formula & symmetry & case & method & result & experiment \\
\hline
cubic HgTe & F$\bar{4}$3m, no. 216 & - & DFT (PBE) & density 7.382 g/cm³; mean distance to the nearest neighbour 2.884 Å; lattice constant a 6.659 Å; mean distance from the Hg site to its 4 nearest neighbours 2.884 Å & density 8.07 g/cm³ (coloradoite, natural mineral, specific gravity), a = 6.453 Å (zincblende, 300 K) \\
NbNiAl$_{2}$ & I$\bar{4}$m2, no. 119 & - & r2SCAN meta-GGA & density of states within about 0.2 eV of the Fermi level 0.821 states/eV per atom; mean Fermi velocity 3.164 10⁵ m/s & - \\
PbSnI$_{4}$ & R$\bar{3}$m, no. 166 & +1.5% biaxial strain in the (0001) plane & rev-vdW-DF2 & volume 42.3 Å³ per atom & - \\
Si$_{2}$GeSn & Cm, no. 8 & - & rSCAN & density of states within about 0.4 eV of the Fermi level 0.096 states/eV per atom & - \\